The neutral Cu interstitial in Cs₂SiF₆ (cesium hexafluorosilicate) (Fm3̄m, cubic) (36-atom cell, from the pure elements) was studied in r2SCAN+rVV10, where its E_f equals 3.9 eV.
The neutral H interstitial in Pb₅Sn₂S₄Se₃ (C2, monoclinic) (28-atom cell, from the pure elements) was studied in PBE (remark: doubtful: it includes the strain energy of another functional's geometry), where its E_f equals 1.6 eV.
A neutral S vacancy defect in Cd₄Se₃S (P4̄3m, cubic) (32-atom cell, from the pure elements) was studied in PBE, where its E_f equals 2.6 eV.
A neutral Li interstitial in GeSi5N8 (Pm) (28-atom cell, from the pure elements) was studied in r2SCAN, where its E_f equals 2.3 eV.
A neutral Zr vacancy defect (site 3 of 4) in HfZr₇N₈ (C2/m, monoclinic) (32-atom cell, from the pure elements) was studied in PBE (remark: doubtful), where its E_f equals 2.5 eV.
Within PBE, a neutral Mo vacancy defect in Ta₂WMoN₄ (P6̄m2, hexagonal) (32-atom cell, from the pure elements) is found to have an E_f of 1.7 eV.
Within PBE, the neutral O interstitial in HfNbN₂ (P3m1, trigonal) (36-atom cell, from the pure elements) (remark: doubtful: it includes the strain energy of another functional's geometry) is found to have an E_f of 0.4 eV.
Within LDA, a neutral Cl vacancy in AgCd2CCl (Pm) (30-atom cell, from the pure elements) (remark: doubtful: it includes the strain energy of another functional's geometry) is found to have an E_f of 2.7 eV.
Neutral antisite Ga on the In sublattice (site 2 of 2) in In₂AlGaS₆ (R3, rhombohedral) (30-atom cell, from the pure elements) was studied in PBEsol+D3(BJ) (remark: doubtful: it includes the strain energy of another functional's geometry), where its E_f equals 0.2 eV.
A neutral Zn vacancy (next to 1 S and 3 Se) in Zn3SSeTe (P3m1) (36-atom cell, from the pure elements) was studied in PET-OMat-S (machine-learned potential), where its E_f equals 2.8 eV.
Neutral antisite Te on the S sublattice (site 1 of 2) in a sheet of In₄TeSeS₂ (32-atom cell, from the pure elements) was studied in SevenNet-0 (machine-learned potential), where its E_f equals 0.2 eV.
A neutral Ge vacancy defect (site 7 of 11) in Ge₁₁Si (P1, triclinic) (24-atom cell, Si-rich) was studied in PBE (remark: doubtful), where its E_f equals 2.2 eV.
Within PBE+D3(BJ), neutral antisite Te on the Se sublattice (site 1 of 4) in Mo₄S₃Se₄Te (Pm, monoclinic) (24-atom cell, from the pure elements) is found to have an E_f of 0.8 eV.
A neutral Rh vacancy defect in rutile-type rhodium dioxide (24-atom cell, O-rich) was studied in PBE, where its E_f equals 2.3 eV.
The neutral Cu interstitial in β-germanium nitride (28-atom cell, N-rich) was studied in MS2 (remark: doubtful: it includes the strain energy of another functional's geometry), where its E_f equals 3.3 eV.
Within MACE-MPA-0 (machine-learned potential), a neutral O vacancy (site 4 of 4) in MgZn5O6 (R3) (24-atom cell, from the pure elements) is found to have an E_f of 4.3 eV.
Within PBEsol, a neutral Zr vacancy defect (site 2 of 2) in Zr₃TiN₄ (P4/mmm, tetragonal) (under +0.75% of biaxial strain in the (001) plane, 32-atom cell, from the pure elements) (remark: doubtful: it includes the strain energy of another functional's geometry) is found to have an E_f of 3.9 eV.
Within PBE, neutral antisite Ni on the Si sublattice (next to 2 Co and 2 Ni) in Co₃NiSi₈ (Cmmm, orthorhombic) (24-atom cell, from the pure elements) (remark: doubtful: it includes the strain energy of another functional's geometry) is found to have an E_f of 1.0 eV.
Within r2SCAN, a neutral Li interstitial in MgO (R-3m) (under -2.4% of biaxial strain in the (111) plane, 32-atom cell, Mg-rich) (remark: doubtful: it includes the strain energy of another functional's geometry) is found to have an E_f of 6.2 eV.
A neutral O vacancy defect (site 1 of 4) in HfSn₃O₈ (Pmmm, orthorhombic) (24-atom cell, from the pure elements) was studied in SevenNet-0 (machine-learned potential), where its E_f equals 4.4 eV.
A neutral Na vacancy defect (10-fold site) in Na₄HgP₂ (R3̄m, rhombohedral) (28-atom cell, from the pure elements) was studied in r2SCAN, where its E_f equals 2.0 eV.
A neutral F vacancy defect (site 1 of 4) in AlF₃ (aluminum fluoride) (Cmcm, orthorhombic) (24-atom cell, F-rich) was studied in LDA (remark: doubtful: it includes the strain energy of another functional's geometry), where its E_f equals 7.2 eV.
Within LDA, a neutral N vacancy defect in sinoite (disilicon dinitride oxide) (30-atom cell, from the pure elements) (remark: doubtful: it includes the strain energy of another functional's geometry) is found to have an E_f of 6.0 eV.
A neutral N vacancy defect in spinel hafnium(IV) nitride (28-atom cell, N-rich) was studied in PBEsol (remark: doubtful), where its E_f equals 3.9 eV.
Within PBE, a neutral Ge vacancy (next to 6 Pd and 3 Ti) in TiPdGe (P31m) (27-atom cell, from the pure elements) (remark: doubtful: it includes the strain energy of another functional's geometry) is found to have an E_f of 0.7 eV.
A neutral Rb vacancy defect in RbAlSiO₄ (P6₃, hexagonal) (42-atom cell, from the pure elements) was studied in PET-OMat-S (machine-learned potential), where its E_f equals 3.6 eV.
Within vdW-DF2, the neutral O interstitial in L12 VIr₃ (32-atom cell, V-rich) (remark: doubtful: it includes the strain energy of another functional's geometry) is found to have an E_f of 2.6 eV.
A neutral Hf vacancy defect in ScHfSi (P6₃/mmc, hexagonal) (36-atom cell, from the pure elements) was studied in PBEsol, where its E_f equals 0.1 eV.
A neutral N vacancy defect (site 1 of 3) in Sc₅InN₆ (P3̄m1, trigonal) (48-atom cell, from the pure elements) was studied in LDA (remark: doubtful: it includes the strain energy of another functional's geometry), where its E_f equals 4.0 eV.
A neutral Ti vacancy defect (site 1 of 2) in BaSr₂Ti₃O₉ (P4/mmm, tetragonal) (30-atom cell, from the pure elements) was studied in r2SCAN (remark: doubtful: the cell's symmetry or starting geometry may have kept it from a lower structure), where its E_f equals 16.2 eV.
Within PET-OMAD-S (machine-learned potential), neutral antisite As on the Ga sublattice in GaBAs₂ (R3m, rhombohedral) (28-atom cell, from the pure elements) is found to have an E_f of 1.5 eV.
Within revPBE, a neutral Os vacancy defect in orthorhombic osmium diboride (Pmmn, orthorhombic) (24-atom cell, B-rich) (remark: doubtful: it includes the strain energy of another functional's geometry) is found to have an E_f of 2.4 eV.